Calculations on Y3CuN [#221] with HSE (remark: without LO-TO splitting) yield a highest Γ-point phonon frequency of 359 1/cm.

With HISS, we obtain for LaCaSi2 [#63] a theoretical energy band gap of 0.00 eV.

With HSE, we obtain for AlPtSi [#129] a theoretical energy band gap of 0.00 eV.

With LDA, we obtain for Sn2S3Te [#164] a theoretical smallest direct gap of 0.484 eV.